Simulation summary

[r2SCAN (our DFT code, unrelaxed, cells: 4)] P impurity occupying Si site 1 in atomic plane 1 of an amorphous Ti0.50(Si,Ge)0.50 contact to Si0.5Ge0.5 (sample 4, neighbouring atoms: 2 Ti, 1 Ge and 3 Si): segregation energy with respect to a bulk site = -0.68 eV, electron barrier height shift = -0.096 eV
[HSE06 (our DFT code, unrelaxed, k points: 2)] Ga for Si in the film (site 4, with 6 Ti and 2 Si as neighbours) at a contact of amorphous Ti0.50Si0.50 on Si, sample 15: segregation energy with respect to a bulk site = -0.91 eV, electron barrier height shift = -0.001 eV
[HSE06 with spin–orbit coupling] substitutional Sb on Si site 1 (2 Ti and 4 Si neighbors) in the film of the amorphous Ti0.50Si0.50/Si contact (sample 6): segregation energy with respect to a bulk site = -0.7 eV, electron barrier height shift = -0.241 eV
[HSE06 with spin–orbit coupling] substitutional boron impurity at the amorphous-Ti0.50Si0.50-on-Si contact (sample 23, atomic plane 1, Si site 1, first shell of 1 Ti and 4 Si): segregation energy with respect to a bulk site = -0.89 eV, electron barrier height shift = 0.214 eV
[r2SCAN (VASP, relaxed, cutoff ev: 500, datasets: semicore, spin orbit: False)] substitutional antimony impurity at the amorphous-Co0.50Si0.50-on-Si contact (sample 2, atomic plane 2, Si site 4, first shell of 1 Co and 4 Si): segregation energy with respect to a bulk site = -0.88 eV, electron barrier height shift = -0.280 eV, volume change on adding the dopant = 10.0 Å³
[HSE06 with spin–orbit coupling] Sn-doped a-Mo0.33Si0.67/Si contact (sample 2, dopant on Si site 1 in plane 5, with 4 Si neighbors): segregation energy with respect to a bulk site = 0.11 eV, electron barrier height shift = -0.016 eV
[HSE06 (VASP, unrelaxed, k points: 2)] Al in a void of the film (site 1, with 2 Ti and 6 Si as neighbours) at a contact of amorphous Ti0.50Si0.50 on Si, wide sample 3: segregation energy with respect to a bulk site = 0.45 eV, electron barrier height shift = 0.004 eV
[HSE06 with spin–orbit coupling] S for Si in plane 3 (site 2, with 3 Ge and 1 Si as neighbours) at a contact of amorphous Ti0.50(Si,Ge)0.50 on Si0.5Ge0.5, wide sample 3: segregation energy with respect to a bulk site = -1.49 eV, electron barrier height shift = -0.450 eV
[r2SCAN (our DFT code, on VASP's structure, k points: 3)] As_Si impurity at film site 11 in wide sample 5 of the Si/a-Ti0.50Si0.50 interface (local coordination 4 Ti + 3 Si): segregation energy with respect to a bulk site = -0.38 eV, electron barrier height shift = 0.006 eV
[HSE06 with spin–orbit coupling] substitutional B on Si site 1 (1 Ni and 3 Si neighbors) in the film of the amorphous Ni0.50Si0.50/Si contact (sample 3): segregation energy with respect to a bulk site = -0.38 eV, electron barrier height shift = 0.045 eV
[r2SCAN (our DFT code, on VASP's structure, cells: 2)] S for Si in the film (site 2, with 5 Ti and 3 Si as neighbours) at a contact of amorphous Ti0.50Si0.50 on Si, sample 1: segregation energy with respect to a bulk site = -1.75 eV, electron barrier height shift = 0.078 eV
[r2SCAN (VASP, unrelaxed, k points: 4, spin orbit: False)] substitutional indium impurity at the amorphous-Ti0.50Si0.50-on-Si contact (sample 11, atomic plane 1, Si site 1, first shell of 3 Ti and 3 Si): segregation energy with respect to a bulk site = -1.46 eV, electron barrier height shift = 0.037 eV